Calculated properties

| Crystal | Space group | System | Theory | Remark | Result |
|---|---|---|---|---|---|
| wurtzite GaN | P63mc | Mg on Ga's site next to Mn on Ga's site, charge -1, spin 2, about Cs symmetry, nucleus: Mg with 4 N at 2.03 to 2.09 Å, part of the defect, 3.13 Å from the atom with the most spin | PBEsol on HSE06 geometries | the isotropic part lacks core polarization | isotropic HFCC of magnesium-25 -0.47 MHz; anisotropic ²⁵Mg hyperfine coupling constant b (A∥ = a + 2b) -0.14 MHz |
| F-terminated Si(111) (one F per top Si atom) with 5.2 F per nm² additionally adsorbed | - | A = 1.15 nm² per surface cell | r2SCAN+rVV10 | a rebuilt layer, which a real surface needn't reach | mean Bader charge before modification of surface Si bonded to 1 F of the added atoms 0.58 e; post-modification mean Bader charge of surface Si bound to 1 added F 1.34 e; ⟨d(Si–Si)⟩ of the intact back bonds before modification for surface Si bonded to 1 of the added F atoms 2.346 Å; mean Si–Si back-bond length after modification, intact back bonds of surface Si bonded to 1 added F 2.365 Å |
| Si2N2O | Cmc2_1 | Sc_Si, charge +1, spin 1, about C1 symmetry, nucleus: Si with 1 O at 1.61 Å and 3 N at 1.71 to 1.75 Å, 1.75 Å from the atom with the most spin | DD-PBE0 on HSE06 geometries | the isotropic part lacks core polarization | Fermi-contact hyperfine coupling a for silicon-29 14.5 MHz; ²⁹Si dipolar hyperfine coupling T (A∥ = a_iso + 2T) -0.20 MHz |
| single Al adatom at an A step (with a square microfacet) of Zr(0001) | - | - | transition-state theory on r2SCAN+rVV10 with PBEsol's prefactor | this method missed its lab check on barriers; the slab's magnetism may be an artefact; only a scale, as the barrier is under 3 kT | rate constant k(400 °C) per path for terrace hops 2.3e+11 s⁻¹ |
| aqueous species WF(OH)5²⁻ | - | geometry: octahedral, multiplicity: 3 | ωB97M-V/SMD//B3LYP-D4 with no outer waters | - | ε_HOMO -6.270 eV; orbital energy of the possibly diffuse LUMO 0.940 eV; implicit solvation energy -919.7 kJ mol⁻¹; dipole moment about the center of mass 4.69 D |
| β-Si3N4 | - | Zn_i, isotropic average, with 1e20 neutral defects per cm³ | PBEsol (partly with r2SCAN force constants) + T-matrix and Boltzmann transport | the same calculation in r2SCAN missed its lab check; this method makes the pure crystal's conductivity far too high; rough, as an atom is too loosely held to be harmonic | phonon heat conductivity at a temperature of 200 K 136 W/(m·K); phonon heat conductivity at a temperature of 400 K 72.7 W/(m·K); phonon heat conductivity at a temperature of 600 K 49.6 W/(m·K) |
| amorphous InGaZnO_x (In/Ga/Zn molar ratio 1/1/2) | - | O atom (bonded to 2 In and 2 Zn; 3.50 Å from the defect) at an O vacancy (charge +2; the missing O was bonded to 1 Ga and 3 Zn; nearest metals Zn at 1.7 Å, Zn at 2.4 Å, Ga at 2.4 Å, Zn at 3.0 Å and Ga at 3.3 Å) | HSE06 on r2SCAN geometries | such values missed their lab check; a learned potential made the glass; includes a lasting rearrangement of the glass | ¹⁷O QCC (C_Q) -2.54 MHz |
| (101) face of alpha-cristobalite SiO2 carrying 4.9 hydroxyls per square nanometre as single silanols | - | O atom (in C3H9O5Si; bonded to 2 O) of the adsorbed product of the step O-SiMe(OMe)2* + O3 → O-Si(OMe)2(OOOMe)* (earlier: SiMe(OMe)3 binds at O-H and loses OMe as MeOH), θ = 0.61 nm⁻² | PBEsol ΔSCF on r2SCAN+rVV10 geometries | its lab check passed, but had no case like this; the product may have lower forms; less sure, as electrons probably drifted into a level that the hole pulls down | O 1s binding energy (referenced to the vacuum level of the adsorbate-free surface, calibrated to one measured line) 540.70 eV; oxygen 1s core-electron binding energy shift (ΔCEBE) from the same level in the substrate 2.76 eV |
| sphalerite ZnSe | - | C_Zn, neutral, defect concentration 1 × 10²⁰ cm⁻³ | PBEsol (partly with r2SCAN force constants) + T-matrix and Boltzmann transport | the same calculation in r2SCAN missed its lab check; from a small supercell, whose images affect the defect strongly | reduction in lattice thermal conductivity at 300 K 42 %; extra thermal resistivity at T = 300 K 40 m K/kW |
| hydroxylated monoclinic HfO2(-111), with 2.3 terminal OH and 2.3 bridging OH per nm² | - | reaction O-H* + ZrI4 → O-ZrI3* + HI (first ligand exchange), 1.31 nm² cell | r2SCAN+rVV10 | other bonds change too | zero-point correction to the activation barrier (from the start of the path) -0.01 eV; ZPE(TS) − ZPE(separated reactants) 0.02 eV; vibrational zero-point energy of the separated products relative to the separated reactants -0.12 eV |
| Ge(111), with one H on each top Ge atom | - | etch step (*Ge)3GeH + Cl2(g) → (*Ge)2GeHCl + *GeCl (Cl2 breaking the Ge-Ge back bond), 1.25 nm² cell | RPBE//r2SCAN+rVV10 | not checked against measurements | product energy relative to the separated reactants at the best site found 0.61 eV |
| gas-phase silylation reaction SiBr4 + Si2Cl6 → SiBr3SiCl3 + SiBrCl3 | - | - | transition-state theory with Eckart tunneling on r2SCAN-D4//ωB97X-D3(BJ) | not checked against measurements | common logarithm of the high-pressure limiting rate coefficient in cm³ molecule⁻¹ s⁻¹ at 100 °C -60.6; common logarithm of the high-pressure limiting rate coefficient in cm³ molecule⁻¹ s⁻¹ at 200 °C -51.0; common logarithm of the high-pressure limiting rate coefficient in cm³ molecule⁻¹ s⁻¹ at 300 °C -44.8; common logarithm of the high-pressure limiting rate coefficient in cm³ molecule⁻¹ s⁻¹ at 400 °C -40.4 |
| SiH3CH3 adsorbed on a silicon-terminated NbSi2(10-12) slab precovered with 16.3 fluorine atoms per nm² | - | lateral cell area: 1.53 nm² | RPBE//rev-vdW-DF2 | the same calculation in rev-vdW-DF2 missed its lab check on clean surfaces; the surface itself rearranges; it may split as it lands; the layer has a lower arrangement that the search missed; may include a further rebuilding of the surface | chemisorption or physisorption energy (negative if bound) 0.19 eV |
| Si penetration into RuAl(110) (Al/Ru termination) | - | Si at 1.3 atoms/nm², initial state the most stable surface site, final state the most stable site 2.15–4.3 Å beneath the surface | BEEF-vdW on rescaled rev-vdW-DF2 geometries | not checked against measurements; the saddle leads to a state with a displaced host atom | ZPE-uncorrected overall barrier 4.74 eV |
| amorphous Ga2O3 | - | O atom (neighbours Ga at 1.85 Å (which has 4 O), Ga at 1.94 Å (5 O), Ga at 2.05 Å (5 O); 2.5 Å from the defect) at an O vacancy (charge +2; the missing O was bonded to 3 Ga; nearest metals Ga at 2.2 Å, Ga at 2.5 Å, Ga at 2.5 Å, Ga at 3.0 Å and Ga at 3.6 Å) | HSE06 ΔSCF on r2SCAN geometries | not checked against measurements; a learned potential made the glass; without the cell's charged background, about 0.2 eV higher per unit of positive charge | O 1s core-level binding energy shift relative to the O average in the defect-free film -0.66 eV |
| hydroxylated wurtzite ZnO(0001), with 5.6 bridging OH per nm² | - | surface O atom (bonded to H and Zn; accepting an H bond from O; 0.2 Å above the adsorbate-free surface's top heavy atom) beside the adsorbed product of the step O-H* + SnBr4 → O-SnBr3* + HBr, coverage 0.92 per nm² | r2SCAN on r2SCAN+rVV10 geometries | the slab has an unscreened polarization field; the product may have lower forms | Bader atomic charge q(O) in the electronic ground state -1.29 e; q_Bader(O) with the core hole (hole charge included) -0.81 e |